First-principles data

Crystal & Space group & Theory & Remark & Result & expt. \\
\hline
MnRh2Se4 & Fd-3m, No. 227 & hybrid DFT (HSE06) & - & calculated min. direct gap 1.53 eV & - \\
CuAu-I-type GaSb0.5As0.5 & - & hybrid DFT (HSE06) & - & calculated min. direct gap 0.66 eV; calculated band-gap energy (incl. SOC) 0.46 eV; calculated direct gap E_g,dir with spin-orbit coupling included 0.46 eV & GaSb0.5As0.5 (alloy, F-43m): band gap = 0.81 eV \\
Tl2CrO4 & Pnma & DFT (r2SCAN) & - & calculated min. direct gap 2.71 eV; calculated band-gap energy (incl. SOC) 2.46 eV & - \\
perovskite CdHfO3 & - & hybrid DFT (HSE06) & - & calculated min. direct gap 4.06 eV; calculated band-gap energy (incl. SOC) 4.04 eV; calculated direct gap E_g,dir with spin-orbit coupling included 4.04 eV & - \\
CsKCN2 & Cm, No. 8 & hybrid DFT (HSE06) & - & calculated min. direct gap 4.00 eV; calculated band-gap energy (incl. SOC) 3.97 eV & - \\
Tl3Sr2PaO6 & C2/m, No. 12 & hybrid DFT (HSE06) & - & calculated min. direct gap 2.95 eV; calculated band-gap energy (incl. SOC) 2.69 eV; calculated direct gap E_g,dir with spin-orbit coupling included 2.77 eV & - \\
Sr2MgIrO6 & Fm-3m, No. 225 & DFT (r2SCAN) & - & calculated min. direct gap 0.51 eV; calculated band-gap energy (incl. SOC) 0.27 eV & - \\
KPr(SeO4)2 & P21/c, No. 14 & hybrid DFT (HSE06) & 4f levels left out & calculated min. direct gap 5.88 eV & - \\